rhombohedral Zr₂AgC [R3̄m, no. 166] by r2SCAN meta-GGA → ρλ along the worst axis 29.5 ×10⁻¹⁶ Ω m², current spin polarization -25 %
cubic Ba₂₁Si₂O₅ [Fd3̄m, no. 227] by r2SCAN meta-GGA → average Bader charge of Ba 0.68 e, average Bader charge of Si -2.23 e, average Bader charge of O -1.48 e
orthorhombic Ca₅P₄ [Cmce, no. 64] by r2SCAN meta-GGA → formation energy per atom -1.3 eV atom⁻¹
orthorhombic Mg₁₄MnVO₁₆ [Pmmm, no. 47] by r²SCAN+U → 3d-projected electron count per Mn site in the occupied bands 5.2, barycentre of the filled part of the Mn 3d band referenced to the valence band edge Ev -3.58 eV, 3d-projected electron count per V site in the occupied bands 3.6, barycentre of the filled part of the V 3d band referenced to the valence band edge Ev -1.14 eV, 2p-projected electron count per O site in the occupied bands 5.5, barycentre of the filled part of the O 2p band referenced to the valence band edge Ev -5.07 eV
monoclinic KLaSnSe₄ [P2₁, no. 4] by r²SCAN+rVV10 → 3p-projected electron count per K site in the occupied bands 6.0, barycentre of the filled part of the K 3p band referenced to the valence band edge Ev -13.30 eV, 5d-projected electron count per La site in the occupied bands 1.7, 4f-projected electron count per La site in the occupied bands 0.2, barycentre of the filled part of the La 4f band referenced to the valence band edge Ev -1.07 eV, 5s-projected electron count per Sn site in the occupied bands 1.2
cubic Na₆ZnBr₈ [Fm3̄m, no. 225] by r²SCAN+rVV10 → volume 27 A^3/atom
tetragonal Cs₃Ge₂Cl₇ [I4/mmm, no. 139] by r²SCAN+SOC → r²SCAN bandgap including SOC 1.32 eV
monoclinic Rb₂PuO₂Br₄ [C2/m, no. 12] by r²SCAN+U → 2p-projected electron count per O site in the occupied bands 4.1, barycentre of the filled part of the O 2p band referenced to the valence band edge Ev -3.69 eV, 4p-projected electron count per Br site in the occupied bands 5.5, barycentre of the filled part of the Br 4p band referenced to the valence band edge Ev -0.93 eV
tetragonal Zr₃Bi [P4/mmm, no. 123] by r2SCAN meta-GGA → shortest Zr–Bi distance 3.16 Å, smallest zirconium–zirconium separation d_min 3.16 Å
tetragonal BaPt₂Al₉ [I4₁/amd, no. 141] by r2SCAN meta-GGA → unscreened intraband plasma energy 3.33 eV, lowest of the three principal unscreened plasma energies 2.37 eV, lowest plasmon frequency 15.53 eV, plasmonic figure of merit −ε′/ε″ at 633 nm 0.19, solar absorptance of an opaque sample 34 %, visible light transmittance of a 10 nm film 17 %
tetragonal Be₂SnSiP₄ [I4̄, no. 82] by r2SCAN meta-GGA → 5s-projected electron count per Sn site in the occupied bands 1.2, barycentre of the filled part of the Sn 5s band referenced to the valence band edge Ev -7.97 eV, 5p-projected electron count per Sn site in the occupied bands 2.2, 3p-projected electron count per Si site in the occupied bands 2.4, 3p-projected electron count per P site in the occupied bands 3.7, barycentre of the filled part of the P 3p band referenced to the valence band edge Ev -3.18 eV
triclinic AgMg(SO₄)₂ [P1̄, no. 2] by r2SCAN meta-GGA → stiffness coefficient c11 86.8 GPa, stiffness coefficient c12 17.5 GPa, stiffness coefficient c13 34.5 GPa, stiffness coefficient c22 66.5 GPa, stiffness coefficient c23 27.3 GPa, stiffness coefficient c33 51.4 GPa
olivine-type Ca₂SiS₄ by r2SCAN meta-GGA → average Bader charge of Ca 1.55 e, average Bader charge of Si 2.71 e, average Bader charge of S -1.45 e
cubic ZrNiPdSn [F4̄3m, no. 216] by r2SCAN meta-GGA → reflectance at a wavelength of 450 nm 42 %, reflectance at a wavelength of 550 nm 45 %, reflectance at a wavelength of 633 nm 45 %, reflectance at a wavelength of 650 nm 45 %
cubic U₃Pt₃Sb₄ [I4̄3d, no. 220] by HSE06 hybrid DFT → computed Eg 1.1 eV
tetragonal KLi₂AsO₄ [I4̄2m, no. 121] by r2SCAN meta-GGA → effective mass of electrons 0.55 m_e